{"formula": "one adsorbed Sn atom on an Rh(100) substrate", "xc": "r2SCAN+rVV10", "remark": "the program warned about an electronic state", "shortest distance to an Rh atom at the most stable adsorption site [angstrom]": 2.67, "adsorption height at the most stable site, measured from the clean surface's topmost atom [angstrom]": 1.88, "net Bader charge at the lowest-energy adsorption site [e]": 0.52, "absolute value of the Hirshfeld-projected spin moment on the adatom, most stable site [μ_B]": 0.00}